a free-standing (110) slab of tetragonal (P42/nmc) HfO2 with 6 cation layers (indexed on a 3.6 × 3.6 × 5.2 Å cell, with 1 HF taken up on each face per 26 Å² cell) was studied in LDA on r2SCAN+rVV10 geometries (remark: not checked against measurements; it may have no barrier to the lower form; sensitive to the arrangement of H; only metastable), where its magnitude of the vacuum-level step across the film equals 0.02 eV.
the surface reaction CH3CH* → CH3* + CH* on the N termination of ε-phase TaN(10-11) was studied in rev-vdW-DF2 (remark: not checked against measurements), where its reaction energy with each species adsorbed separately equals -0.61 eV.
Within r2SCAN, oxygen at the coincidence-lattice interface of molybdenum (110) with the nitrogen-terminated (111) face of TiN (most stable interstitial site, one solute atom per 0.98 nm², matched at 14:13 surface cells, rotated by 0.8°, TiN strained by 0.2% and -2.7%) (remark: not checked against measurements; an idealized interface, with no sites tried inside the TiN) is found to have an E_seg vs. interstitial solute in bulk Mo (E_seg < 0: segregation favored) of -2.16 eV.
scission of surface-bound Ti(CH2)(CH3) into surface-bound Ti(CH3) and CH2 on the N/Ti termination of TiN(100) was studied in rev-vdW-DF2, where its length of the breaking Ti-C bond in the transition state equals 3.07 Å, its rigid-slab imaginary frequency at the first-order saddle point, given as a positive number equals 356 cm^-1, its net Bader charge of the adsorbate at the transition state equals 0.17 e and its E_ZPE(TS) − E_ZPE(IS) equals 0.01 eV.
A Te-for-O substitution in beta-gallium oxide (charge 0, on the O site with 3 Ga at 1.84 to 1.94 Å, atom: O with 4 Ga at 1.90 to 2.13 Å, 2.9 Å from the defect) was studied in PBEsol ΔSCF on r2SCAN geometries (remark: such values missed their lab check), where its O 1s XPS chemical shift vs. the equivalent site in the defect-free crystal equals -0.44 eV and its O 1s XPS chemical shift vs. the mean of all oxygen sites in the defect-free crystal equals -0.33 eV.
Within RPBE//rev-vdW-DF2, the dissociation of SiCl2OC(CH3)(CHC(CH3)(O))* into acac* and SiCl2* on Si-terminated CoSi2(111) (acac: acetylacetonate) (remark: not checked against measurements) is found to have a reaction energy with each species adsorbed separately of -0.04 eV.
The V_Hf–F complex in HfN (hafnium nitride) (Fm-3m) (F next to 3 Hf and 4 N) was studied in r2SCAN (remark: not checked against measurements), where its vacancy trapping energy of interstitial fluorine neglecting zero-point energy (positive when trapping is favorable) equals 1.52 eV and its Eb of interstitial F to the vacancy (with ZPE, Eb > 0 for attraction) equals 1.54 eV.
Within r2SCAN, a Zn atom (bonded to 4 O; 3.91 Å from the defect) at interstitial H (charge -1; as a hydroxyl; nearest metals Ga at 2.4 Å, Zn at 2.6 Å, Zn at 2.8 Å, In at 2.9 Å and Ga at 3.0 Å) in amorphous InGaZnO_x (In/Ga/Zn molar ratio 4/2/3) (remark: not checked against measurements; a learned potential made the glass; metals trap two of the electrons, and in HSE06 such forms are almost never as stable as charge +1; without the cell's charged background, about 0.2 eV higher per unit of positive charge; with the core hole its sign may differ) is found to have an initial-state ΔBE(Zn 1s) vs. the Zn mean in the defect-free film of -0.46 eV and an initial-state Zn 1s core-level shift (CLS) from the same atom's binding energy in the pristine structure of -0.26 eV.